Simulation summary

According to r²SCAN+rVV10, Zr2Mo2C3 (space group R-3m, rhombohedral) has a formation enthalpy of -0.6 eV atom⁻¹.

According to MACE-MPA-0 (machine-learned potential), Sc2Ru4ZnGa (space group P4/mmm, tetragonal) has a formation enthalpy of -0.3 eV atom⁻¹.

At the RPA@r²SCAN level, HgN2 (space group C2/m, monoclinic) (remark: doubtful: it includes the strain energy of another functional's geometry) shows a formation enthalpy of 0.1 eV atom⁻¹.

At the vdW-DF-cx level, LiAg4F5 (space group I4/m, tetragonal) shows a formation enthalpy of -1.5 eV atom⁻¹.

Experiment gives AgInSe2 (I-42d) a formation enthalpy of -241.8 kJ/mol. According to GGA-PBEsol, AgInSe2 (space group R3m) has a formation enthalpy of -0.3 eV atom⁻¹.

At the HSE level, Ti2TaZn (space group P4/mmm, tetragonal) (remark: doubtful: it includes the strain energy of another functional's geometry) shows a formation enthalpy of 0.0 eV atom⁻¹.

According to DFT-LDA, SrNb2O6 (space group C2/m) (remark: doubtful: it includes the strain energy of another functional's geometry) has a formation enthalpy of -3.1 eV atom⁻¹.

At the GGA-PBEsol level, HfCuNiAl (space group P63mc, hexagonal) shows a formation enthalpy of -0.5 eV atom⁻¹.

At the AM05 level, YCoIn2 (space group Cmcm) shows a formation enthalpy of -0.3 eV atom⁻¹.

At the N12 level, LaLuScCu3 (space group I4/mmm, tetragonal) (remark: doubtful: it includes the strain energy of another functional's geometry) shows a formation enthalpy of -0.1 eV atom⁻¹.

According to HSE, MoNiGe2 (space group P4mm, tetragonal) (remark: doubtful: it includes the strain energy of another functional's geometry) has a formation enthalpy of 0.2 eV atom⁻¹.

At the rSCAN level, MgPd3Co2 (space group P-3m1, trigonal) (remark: doubtful: it includes the strain energy of another functional's geometry) shows a formation enthalpy of -0.1 eV atom⁻¹.

At the GGA-PBEsol level, MoNb5N6 (space group P-62m, hexagonal) shows a formation enthalpy of -1.2 eV atom⁻¹.

According to HSE, Ti3Ta2NbCu3Ru3 (space group Cmm2, orthorhombic) has a formation enthalpy of -0.3 eV atom⁻¹.

At the SOGGA level, Ca6AgAuSn4 (space group I4/mmm, tetragonal) (remark: doubtful: it includes the strain energy of another functional's geometry) shows a formation enthalpy of -0.6 eV atom⁻¹.

According to PET-MAD-S 1.6+D3(BJ) (machine-learned potential), CsRb2InI6 (space group R3, rhombohedral) has a formation enthalpy of -1.5 eV atom⁻¹.